{"compound": "Rh3Fe", "space_group": "No. 139", "method": "r²SCAN", "minimum Fe–Rh interatomic distance [angstrom]": 2.66, "shortest Rh–Rh distance [angstrom]": 2.67}
{"compound": "SnMgRb2Te4", "space_group": "No. 121", "method": "r2SCAN+rVV10", "valence-band hole effective mass within the ab plane [m0]": 0.77, "c-axis hole mass m_h,c [m0]": 1.2}